DFT results

gaseous AlF(CH3)2 was studied in r2SCAN+rVV10, where its E(dimer) − 2E(monomer), per dimer equals -2.06 eV.
gaseous Ga(NMe2)3 was studied in r2SCAN+rVV10, where its E(dimer) − 2E(monomer), per dimer equals -1.72 eV.